DFT results

Task: estimate the DFT-PBE result for CdMnTe2 (P3m1) (remark: not the ground state).
Answer: electron band mass 1.18 m0

Q: What does PET-OMAD-S (machine-learned potential) give for ordered Cs0.5K0.5Br (R-3m) (at p = 2 GPa)?
A: The VRH shear modulus G is 7.73 GPa, the Hill-averaged Young's modulus is 20.82 GPa, the single-crystal elastic constant C11 is 31.88 GPa, the single-crystal elastic constant C12 is 13.08 GPa, the single-crystal elastic constant C13 is 21.72 GPa and the single-crystal elastic constant C33 is 30.27 GPa.